NbVAs2Te2 (C2/c)
functional: DFT-LDA
net magnetic moment: 0.20 μB/atom

americium trichloride (AmCl₃) (P6₃/m), (0001) face, 4.1 Å slab
functional: HSE03
net magnetic moment: 1.50 μB/atom

Mn3Fe3PtNi (P4mm)
functional: TASK
net magnetic moment: 2.75 μB/atom

titanium tantalum selenide TiTa₂Se₄ (C2/m)
functional: HSE
net magnetic moment: 0.29 μB/atom

MnRu2Sn (Fm-3m), (110) surface, 6.5 Å film
functional: r²SCAN
remark: not the ground state
net magnetic moment: 0.80 μB/atom

Eu2H3Br (P-3m1)
functional: HSEsol
net magnetic moment: 2.33 μB/atom

intermetallic NiCo₃Al₂ (P4/mmm)
functional: GGA-PBEsol
net magnetic moment: 0.38 μB/atom

vanadium nickel silicide VNiSi (Pnma), (010) face, 3.5 Å slab
functional: PBEsol+SOC
net magnetic moment: 0.31 μB/atom